When W-site Nb paired with a neighbouring S vacancy in free-standing ML 2H-WS<sub>2</sub> is calculated with r2SCAN+rVV10 (remark: a lower bound, as the guest's own compounds aren't counted; not checked against measurements), the E<sub>form</sub> of the neutral defect, W-rich, Nb reference: bcc bulk is 1.09 eV and the E<sub>form</sub> of the neutral defect, S-rich, Nb reference: bcc bulk is -0.18 eV.